| crystal | symmetry | theory | volume [Å³/atom] |
|---|---|---|---|
| tetragonal Pt₄Ni₄Fe | I4/mmm | EAM (force field) | 12.4 |
| orthorhombic Ni₅Fe | Cmmm | MACE-MPA-0 (machine-learned potential) | 11.1 |
| monoclinic Al₄HgSb₄Te | Cm | N12 | 29.8 |
| rhombohedral Ni₄CuTi | R3m | EAM (force field) | 12.4 |
| monoclinic BiTl₅Te₄ | C2/m | PET-MAD-S 1.6 (machine-learned potential) | 37.0 |
| tetragonal SnGeSi₄ | I4̄m2 | PBEsol | 22.6 |
| Rb2AlInBi2H2 | Pm | PBEsol | 28.8 |
| orthorhombic Al₃Ir₂La | Cmcm | r2SCAN | 18.5 |